First-principles data

Within HSE06 on r2SCAN geometries, interstitial C at the perfect screw dislocation in Ge (space group #227) (Burgers vector 1/2⟨110⟩, line along ⟨110⟩, core structure: glide set, reconstructed with a double period, one defect per 16.1 Å of line) (remark: the same calculation in r2SCAN missed its lab check in Si; an electronic state is unsure) is found to have a defect–dislocation interaction energy at defect charge q = 0, with attraction counted as positive of 2.44 eV. Within transition-state theory on RPBE with r2SCAN+rVV10's prefactor, a lone Au adatom at a square-microfaceted A step on Re(0001) (remark: the same calculation in r2SCAN+rVV10 missed its lab check on barriers) is found to have an edge-diffusion jump rate per path along the base of the step at 25 °C of 160000 s⁻¹, an edge-diffusion jump rate per path along the base of the step at 100 °C of 4.7e+06 s⁻¹, an edge-diffusion jump rate per path along the base of the step at 250 °C of 2.2e+08 s⁻¹ and an edge-diffusion jump rate per path along the base of the step at 400 °C of 1.8e+09 s⁻¹. Within r2SCAN ΔSCF on HSE06 geometries, a Si atom (bonded to 2 O at 1.65 to 1.66 Å and 2 Si at 2.30 to 2.32 Å; 2.5 Å from the defect's centre; 0.8 Å into the Si0.5Ge0.5 from the interface) at interstitial H (charge -1; 3.3 Å into the Si0.5Ge0.5 from the interface) in a stack of SiO2 on (001)-oriented Si0.5Ge0.5 strained to match the silicon lattice (remark: atoms' shifts narrowly missed their lab check; one small model of the interface; the alloy is an ordered stand-in; the frozen core made Si's shifts 12% too large in test molecules) is found to have a change in the same atom's Si 2p binding energy on introducing the defect of -0.69 eV. Within r2SCAN-D4//ωB97X-D3(BJ), the vapor-phase oxidative addition (OA) step Ru(CO)3 + HF → RuHF(CO)3 (remark: the same calculation in ωB97M-V missed its lab check on transition metals' reaction enthalpies) is found to have an enthalpy of reaction at 298 K of -151.9 kJ/mol. Ge:Mg (Fd-3m, [Mg] = 3.4×10²⁰ cm⁻³, 0.781% of Ge sites) (periodic array of neutral dopants, at the undoped r2SCAN lattice, no spin-orbit coupling, conduction band edge taken at L) was studied in TASK on r2SCAN geometries (remark: not checked against measurements; the band is ill-defined at some k-points; the mass is rough, as the band is strongly mixed), where its Fermi velocity relative to that of the undoped band, corrected for supercell zone folding equals 0.82. Within CCSD(T)//ωB97X-D3(BJ), the gas-phase dissociation TaCl4(OMe) → TaCl4 + OCH3 (remark: not checked against measurements) is found to have a bond strength (BDE, 0 K) of 4.18 eV. An O atom (neighbours Ga at 1.83 Å (which has 4 O), Ga at 1.84 Å (4 O), Zn at 2.08 Å (4 O); 2.72 Å from the defect) at interstitial H (charge -1; as H on metal; nearest metals Zn at 1.7 Å, Zn at 1.8 Å, Ga at 3.0 Å, Ga at 3.1 Å and Ga at 3.1 Å) in non-crystalline Ga-Zn oxide of metal composition Ga:Zn = 1:1 was studied in LAK ΔSCF on r2SCAN geometries (remark: not checked against measurements; a learned potential made the glass; usually not the lowest form at this charge; without the cell's charged background, about 0.2 eV higher per unit of positive charge), where its ΔBE(O 1s) relative to the O mean in the defect-free film equals -0.60 eV. Within r2SCAN+rVV10, a C atom (bonded to 3 H and C) of intact adsorbed EtSH on clean Si0.5Ge0.5(100)-p(2×2) with buckled dimers (coverage 0.82 per nm²) (remark: one random arrangement of the alloy) is found to have a carbon–hydrogen bond length of 1.09 Å, a length of the C–C bond of 1.51 Å and a perpendicular height above the outermost heavy atom of the adsorbate-free substrate of 2.7 Å. Within rev-vdW-DF2, the transition state for diffusion of F into the Al-terminated γ-TiAl(110) surface (indices of the four-atom cell, the most weakly bound atom of an adsorbed layer of 10.2 F atoms/nm² (7 per cell), with the others left on the surface, between its most stable site on the surface and that up to 2.15 Å deep) is found to have a largest shift in a host atom's position caused by all fluorine atoms in the cell of 0.85 Å and an E_strain of the host lattice (whole cell, due to all F atoms) of 3.28 eV. Within binary-encounter-Bethe (BEB) theory on G0W0 levels//ωB97X-D3(BJ), gaseous AuCl3 (name: gold trichloride) (remark: not checked against measurements) is found to have a maximum total electron-impact ionization cross section of 15.7 Å² and an incident electron energy at maximum ionization cross section of 73 eV. ZB AlN containing 2.08% lithium and 4.17% silicon (cation basis) (stress-free, one quasi-random Al45Si2LiN48 cell) was studied in LDA (remark: not checked against measurements), where its energy difference from the wurtzite phase, E − E_wurtzite equals 52.9 meV per formula unit. The reaction Cl* → Cl(g) (desorption of a radical) at a surface As adatom on otherwise clean InAs(111)B-2×2 (a neighbouring As bears nothing, 1.92 nm² cell) was studied in rev-vdW-DF2//r2SCAN+rVV10 (remark: not checked against measurements), where its reaction energy for desorption equals 1.69 eV. Within rev-vdW-DF2, the reaction Hf(N(CH3)2)2(NH2)(Cp)* → Hf(N(CH3)2)(NH2)(Cp)* + N(CH3)2* on Hf/N-terminated HfN(100) (remark: this method puts whole depositions too far uphill) is found to have a reaction energy for separately adsorbed reactants and products of -0.20 eV. Within r2SCAN+rVV10, a shorted FeCAP made of (001)-oriented Pca21 HfO2 and W(110) electrodes (8 cation planes thick, bcc W strained to fit the film, abrupt single-domain model, polarization counted from cubic fluorite, polarized from bottom to top, with one O moved from the film's outermost layer into the electrode at the bottom interface, one per 79 Å², neutral cell, planes counted from the interface that the polarization points away from) (remark: not checked against measurements) is found to have a plane-resolved DOS at E = E_F in cation plane no. 1 of 0.11 per eV per cation, a plane-resolved DOS at E = E_F in cation plane no. 2 of 0.0055 per eV per cation, a plane-resolved DOS at E = E_F in cation plane no. 3 of 0.00025 per eV per cation, a plane-resolved DOS at E = E_F in cation plane no. 4 of 2.4e-05 per eV per cation, a plane-resolved DOS at E = E_F in cation plane no. 5 of 5.6e-05 per eV per cation and a plane-resolved DOS at E = E_F in cation plane no. 6 of 0.00062 per eV per cation. Within r2SCAN on PBEsol geometries, antisite mixing between the sublattices of Ni3Al (space group #221) (long-range order parameter 0.49, where 1 is ordered and 0 random, begun with parallel moments) (remark: any ferromagnetism of this host is weak, and may not be real; this functional tends to overestimate metals' moments) is found to have an average local moment magnitude of 0.22 Bohr magnetons and a maximum magnitude of the on-site magnetic moment of 0.81 Bohr magnetons. Within optB86b-vdW on r2SCAN geometries, interstitial Mn in VN (space group P-6m2) (remark: not checked against measurements) is found to have an E_sol(Mn) vs. bulk Mn of 7.58 eV. Within r²SCAN, an In atom (bonded to 6 O; 3.60 Å from the defect) at interstitial H (charge -1; as H on metal; nearest metals Zn at 1.6 Å, In at 2.0 Å, In at 2.7 Å, Ga at 3.1 Å and In at 3.4 Å) in amorphous oxide with a metal composition of In:Ga:Zn = 3:1:1 (remark: not checked against measurements; a learned potential made the glass; usually not the lowest form at this charge; without the cell's charged background, about 0.2 eV higher per unit of positive charge; with the core hole its sign may differ) is found to have an initial-state In 1s binding energy relative to the average for indium in the defect-free film of 0.43 eV and an initial-state In 1s core-level shift (CLS) from the same atom's binding energy in the pristine structure of -0.02 eV. The reaction Al-N + NH3 → Al-NH2 + H-N of one molecule with one Al-N bond in amorphous phase of Al3O3N (at one 1.88 Å bond picked for a low transition state and for a low product, with the attacked Al bonded to 4 O and 1 N, and the leaving N to 4 Al at angles of 89°, 109° and 110° to the bond) was studied in PBE0-D3(BJ) on r2SCAN+rVV10 geometries (remark: the same calculation in r2SCAN+rVV10 missed its lab check on reaction energies; a learned potential made the glass; other bonds change too; the search is unsure in glasses with a metal; the attacked bond doesn't fully break), where its reaction energy relative to the gas-phase molecule and the pristine glass (negative = exothermic) equals -1.08 eV. Within HSE06, the N_O–Ca_Al complex in alpha-Al2O3 (charge +1, spin 1/2, about C1 symmetry, nucleus: O with 4 Al at 1.82 to 2.02 Å, 2.71 Å from the atom with the most spin) (remark: this charge is never the stable one) is found to have an isotropic ¹⁷O hyperfine constant A_iso of -4.85 MHz, an electron–nuclear dipolar coupling constant T for ¹⁷O (A∥ = A_iso + 2T) of -3.88 MHz, an oxygen-17 quadrupole coupling constant (QCC) of 2.74 MHz, a η_Q of 0.75, a net unpaired spin inside the atomic Voronoi polyhedron of 0.021 electrons and a local s-channel spin population (PAW-sphere projection) of 0.001 electrons. Within PBEsol ΔSCF on r2SCAN+rVV10 geometries, a Cl atom (bonded to W, and to Ta of the surface; Cl-W 2.51 Å, Cl-surface Ta 2.46 Å; one of 2 alike) of intact adsorbed WCl5 on bare, distorted (100) surface of cubic TaN (coverage 0.65 per nm²) (remark: its lab check passed, but had no case like this; the thin slab distorts; the surface is metastable, as it has a lower form; the slab is probably too thin, so it may be 0.4 eV off) is found to have an E_B(Cl 2p3/2) (E_F = 0, calibrated to one experimental line) of 199.27 eV. Brittle cleavage parallel to the (111) crystallographic plane of AlP (space group #216) (with a stepped cut in a cell of 7.74 × 7.74 Å at 60°) was studied in PBEsol on rescaled r2SCAN geometries (remark: not checked against measurements; may depend on the slab's thickness), where its relaxed W_sep (two-surface total, lowest-energy r2SCAN geometry found) equals 2.24 J/m2. Ca migration by the vacancy mechanism in RhSi (space group Pnma) (on Si's site, paired with a vacancy of Si, axes b < a < c) was studied in r²SCAN, where its Bader charge of Ca in the lowest-energy configuration equals 1.33 e, its magnetic moment of Ca in the lowest-energy state equals 0 Bohr magnetons, its relaxation volume in the lowest-energy state equals 5.1 Å³, its shortest Ca–Rh interatomic distance in the most stable configuration equals 2.63 Å and its shortest Ca–Si interatomic distance in the most stable configuration equals 3.09 Å. The 18 In atoms in amorphous In-Ga-Zn oxide (In:Ga:Zn = 1:2:1) (defect-free, quenched sample 6) was studied in r²SCAN (remark: such values missed their lab check, which had only other elements; a learned potential made the glass), where its average magnitude of the ¹¹⁵In quadrupole coupling constant C_Q over all In atoms equals 217 MHz, its mean absolute ¹¹⁵In quadrupolar coupling constant C_Q over the 8 sites coordinated by 5 O atoms equals 221 MHz and its mean absolute ¹¹⁵In quadrupolar coupling constant C_Q over the 9 sites coordinated by 6 O atoms equals 218 MHz. The O_P–C_P complex in ZB InP (charge 0, Cs symmetry, local vibrational mode: the highest of 6, mainly a stretch of In-C) was studied in r²SCAN (remark: the structure may be metastable in r2SCAN), where its harmonic vibrational wavenumber equals 567 cm^-1, its ω_harm (64-site cell, 1 k-point) equals 574 cm^-1 and its harmonic LVM frequency (defect carbon as ¹³C instead of ¹²C) equals 545 cm^-1. a near-interface Ga dangling bond (three N neighbours) with an extra Cl, SiO2 on GaN(1-100) (0.6 Å into the GaN from interface 1) was studied in HISS (remark: one site in one model; the site was built around H, so may be tight; a lower structure may be missing; not checked against measurements), where its energy of reaction for passivation, with the atomic chemical potential fixed by Cl2 molecules and E_F at the centre of the GaN band gap (negative if energy is released) equals -0.60 eV and its passivation energy ΔE_pass with HCl as precursor and 1/2 H2 as by-product (negative = exothermic), E_F at midgap of GaN equals 0.42 eV. A Ga atom (bonded to 5 O; 3.26 Å from the defect) at an O vacancy with one H 5.5 Å away (charge +1; as H on metal; the missing O was bonded to 1 In and 2 Ga; the metals nearest to the vacant site are Ga at 1.8 Å, Ga at 2.1 Å, In at 2.3 Å, Ga at 2.8 Å and Ga at 3.3 Å) in amorphous In-Ga-Zn oxide (In:Ga:Zn = 2:3:1) was studied in LAK on r2SCAN geometries (remark: such values missed their lab check; a learned potential made the glass), where its nuclear quadrupole coupling constant C_Q of ⁷¹Ga equals 16.8 MHz. Within r²SCAN, a Zn atom (neighbours O at 1.85, 1.91 and 1.94 Å; nearest metal Zn at 3.28 Å; 2.68 Å from the defect) at an O vacancy (charge +2; the missing O was bonded to 3 In and 1 Zn; nearest metals In at 2.2 Å, In at 2.3 Å, Zn at 2.7 Å, In at 2.7 Å and In at 3.4 Å) in non-crystalline In-Zn oxide of metal composition In:Zn = 5:1 (remark: not checked against measurements; a learned potential made the glass; without the cell's charged background, about 0.2 eV higher per unit of positive charge; with the core hole its sign may differ) is found to have an initial-state Zn 1s binding energy relative to the average for zinc in the defect-free film of 0.62 eV and an initial-state Zn 1s core-level shift (CLS) from the same atom's binding energy in the pristine structure of 0.61 eV. Within ωB97X-D3(BJ), the gas-phase ligand exchange TiCpCl3 + AlH3 → TiHCl3 + AlH2Cp is found to have a relative entropy ΔS of the singlet TS in step 1 of 2 at 298 K and 1 bar (separated reactants as zero) of -163.0 J/(mol K) and a zero-point correction to the barrier measured from the separated reactants for step 1 of 2 on the singlet pathway of 6.7 kJ/mol. Within RPBE on r2SCAN+rVV10 geometries, a shorted FeCAP made of (001)-oriented Pca21 ZrO2 and W(110) electrodes (8 cation planes thick, bcc W strained to fit the film, abrupt single-domain model, polarization counted from cubic fluorite) (remark: not checked against measurements) is found to have an out-of-plane electric field in the film (negative when opposite to the polarization) of 1.9 MV/cm. The Cr_i–Au_Si complex in diamond cubic Si (charge 0, spin 3/2, about C3v symmetry, nucleus: Cr with 9 Si at 2.51 to 2.75 Å and 1 Au at 2.61 Å, part of the defect and with the most spin) was studied in HSE06 (remark: transition-metal guests' couplings missed their lab check; may be spin-contaminated; sensitive to the k-mesh; the orbital term is left out, and may be large), where its isotropic ⁵³Cr hyperfine coupling constant equals 15.3 MHz and its anisotropic hyperfine constant b of ⁵³Cr (A∥ = a + 2b) equals 0.46 MHz. Within harmonic transition-state theory on RPBE//rev-vdW-DF2, the reaction Rh(MeCp)(chd)* + O* → Rh(cyclo[C(CH2)CHCHCHCH])(chd)* + OH* on Rh(100) (chd: 1,3-cyclohexadiene) (remark: an adsorbed state has a lower form, perhaps behind a barrier) is found to have a log10(k_f/s⁻¹) at 200 °C, per site at unit coverages of 4.7, a log10(k_f/s⁻¹) at 300 °C, per site at unit coverages of 5.9 and a log10(k_f/s⁻¹) at 400 °C, per site at unit coverages of 6.8. Within G0W0@ωB97X-D3(BJ)//ωB97X-D3(BJ), gaseous Ge(dmae)2 (name: bis(2-dimethylaminoethoxo)germanium) is found to have a binding energy of occupied level 19, counted from the highest, with levels of like energy grouped of 19.0 eV.